Calculated properties

Crystal	Space group	Case	Method	ΔEf [eV per atom]	measured
Pb2Cl3F	P-4m2	-	r2SCAN	-1.61	-
AlDyLa2	I4/mmm	spin-unpolarized	r2SCAN	-0.20	-
Ir2Rh3Sc	P-3m1	-	r2SCAN	-0.47	-
Nb3Si2	P4/mbm	-	r2SCAN+rVV10	-0.72	-
CdCs2H4	I-4m2	-	r2SCAN+rVV10	-0.16	-
Pd5HoGe3	Amm2	-	r2SCAN	-0.65	-
CdRbSb	P-6m2	-	r2SCAN+rVV10	-0.48	-
LiAsF6	R-3	-	r2SCAN+rVV10	-2.63	-
Co3ThB	R-3m	-	r2SCAN	-0.20	-
BaLi2GeSe4	I-42m	-	r2SCAN+rVV10	-1.34	-
AlLi3Cl6	R3	-	HSE06	-1.81	-
GaAlSiO4	P63	-	r2SCAN+rVV10	-2.58	-
Pt3SrP	I4mm	-	r2SCAN	-0.90	-
apatite-type Sr5P3O12F	-	-	r2SCAN	-3.26	-
Na2Te4O11	Imm2	-	r2SCAN	-1.19	-
MoBeGe	Cmcm	-	r2SCAN	-0.19	-
Zn2Ca2LiP3	P6_3/mmc	-	HSE06	-0.92	-
TlAu2Te2	I4/mmm	-	r2SCAN	-0.06	-
BaN2	P3_121	-	r2SCAN	-0.67	BaN2 (C2/c): formation enthalpy = -41 kcal/mol (298 K)
ThTe3	Cmcm	-	rev-vdW-DF2	-0.95	-
BaNbO2N	P31	-	r2SCAN	-2.54	-
BaSrPd4	F-43m	-	r2SCAN	-0.64	-
Zn2Cu3Ca	Cmmm	-	r2SCAN	-0.20	-
BiAgCs2Cl6 double perovskite	-	-	r2SCAN+rVV10	-1.65	-